DFT results

| Formula | Symmetry | Functional | Remark | net spin moment [μB/atom] |
|---|---|---|---|---|
| cubanite (CuFe2S3) | Pnma | optB88-vdW | in its own antiferromagnetic order | 0.00 |